AgNiP (F-43m) by WC => formation energy 0.05 eV/atom
ZrNi3Si2 (P6/mmm) by HSE => density of states within about 0.2 eV of the Fermi level 0.225 states/eV per atom, spin polarisation near the Fermi level 8.22 %, largest spin moment on one atom 0.468 μB
CoNiCuSn2 (P3m1), -2% biaxial strain in the (11-20) plane by r²SCAN => density of states within about 0.2 eV of the Fermi level 0.534 states/eV per atom, energy relative to the unstrained cell 9.927 meV/atom, mean in-plane stress, positive in tension -5.326 GPa
Ir₄La₄NiPd (C2/m) by HSE03 => calculated band gap 0.00 eV
beta-platinum dioxide, [001] axis strained by -4.5%, remaining dimensions unchanged by HSE => calculated smallest direct gap 2.395 eV, energy relative to the unstrained cell 38.82 meV/atom, uniaxial stress, positive in tension -25.70 GPa
Ca₂S₃Sn (Immm) by r²SCAN => volume 23.8 Å³/atom
ordered Ga₀.₂₅In₀.₇₅Sb₀.₇₅As₀.₂₅ (Pmm2) by PET-MAD-S 1.6 (machine-learned potential) => formation energy -0.24 eV/atom
ordered CdS₀.₅Te₀.₅ (Pmn2₁), under 2 GPa by r²SCAN (remark: without LO-TO splitting) => highest zone-center phonon frequency 282 cm-1
CaK₄Se₂SnTe₂ (Pm) by GGA-PBEsol => volume 40.2 Å³/atom
half-Heusler TiIrAs (F-43m), -0.5% biaxial strain in the (001) plane by PET-OMAD-S+D3(BJ) (machine-learned potential) => volume 16.4 Å³/atom
AlBrS (P3m1) by PBEsol+D3(BJ) => calculated smallest direct gap 3.759 eV
Ca₄GeS₅ (I4), with the lattice vectors of Ca₄GeSe₅ by GGA-PBEsol => mean distance to the nearest neighbour 2.788 Å, mean distance from the S site to its 6 nearest neighbours 2.918 Å